DFT results

compound; symmetry; theory; result
Hf₃Ti₃Al₂; Pmmm, no. 47; r²SCAN; "DOS at EF with SOC 0.88 per eV per atom; cohesive energy with SOC 5.14 eV per atom"
MnCr4Te8; R-3m; r2SCAN+rVV10; DOS at EF with SOC 0.30 per eV per atom
Y₄Pt₃Si; Pmm2, no. 25; r²SCAN; "DOS at EF with SOC 0.60 per eV per atom; cohesive energy with SOC 5.75 eV per atom"
VNi₂Ir₈; C2/m, no. 12; r²SCAN; "DOS at EF with SOC 0.92 per eV per atom; cohesive energy with SOC 6.06 eV per atom"
MgPdSn; Pnma, no. 62; r²SCAN; DOS at EF with SOC 0.28 per eV per atom
Sr2Cu3AuAl4; P-4m2; r²SCAN; DOS at EF with SOC 0.45 per eV per atom
SrLaPt₂In₄; Amm2, no. 38; r²SCAN; DOS at EF with SOC 0.56 per eV per atom
Zr₅Bi₄; I4/m, no. 87; r2SCAN+rVV10; DOS at EF with SOC 0.81 per eV per atom
Ag₂Au₃S₃; C2, no. 5; r2SCAN+rVV10; DOS at EF with SOC 0.49 per eV per atom
La₂Pt₃Ga₂; Cmcm, no. 63; r²SCAN; DOS at EF with SOC 0.43 per eV per atom
Pd5Ag2Sn; I4/mmm; r²SCAN; DOS at EF with SOC 0.17 per eV per atom
ScHf₂N₂; Immm, no. 71; r²SCAN; "DOS at EF with SOC 0.47 per eV per atom; cohesive energy with SOC 6.72 eV per atom"